Simulation summary

AlGa₃P₃As (R3m), +3% biaxial strain in (0001), no Poisson relaxation | GGA-PBEsol | energy relative to the unstrained cell 21.39 meV/atom | mean in-plane stress, positive in tension 5.259 GPa